{"formula": "amorphous In-Ga oxide (In:Ga = 1:2)", "case": "O atom (bonded to 4 In; 2.63 Å from the defect) at interstitial H (charge -1; as a hydroxyl; nearest metals Ga at 2.5 Å, Ga at 2.6 Å, In at 2.7 Å, In at 3.2 Å and Ga at 3.2 Å)", "xc": "r2SCAN", "remark": "not checked against measurements; a learned potential made the glass; metals trap two of the electrons, and in HSE06 such forms are almost never as stable as charge +1; without the cell's charged background, about 0.2 eV higher per unit of positive charge; with the core hole its sign may differ", "initial-state O 1s core-level shift (CLS) from the mean O binding energy in the defect-free film [eV]": -0.17, "ΔE_B(O 1s, initial state) with respect to the same site in the defect-free cell [eV]": -0.10}
{"formula": "amorphous SiOCN with 11 at.% H (Si40O40N18C10H14 model)", "case": "reaction Si-O + HBr → Si-Br + H-O of one molecule with one Si-O bond, at one 1.67 Å bond picked for a low product, with the attacked Si bonded to 3 O and 1 C, and the leaving O to 2 Si at an angle of 153° to the bond, in the product", "xc": "r2SCAN+rVV10", "remark": "the glass is a bond-switching model", "net atomic charge on the attacked Si (Bader) [e]": 2.98, "leaving O Bader charge [e]": -1.46, "Bader charge on the Br atom of the molecule [e]": -0.68, "net Bader charge on the transferring H [e]": 0.63}